Crystal & Case & Method & Remark & ¹¹⁵In quadrupole coupling C_Q (eQV_zz/h) [MHz] & Asymmetry parameter η of the electric field gradient tensor \\
\hline
a-InGaZnO$_{4}$ model prepared by cooling at 270 K/ps & In atom (bonded to 5 O at 2.09 to 2.19 Å), undefected host, quenched structure no. 7 & r2SCAN & such values missed their lab check, which had only other elements; a learned potential made the glass & 219 & 0.70 \\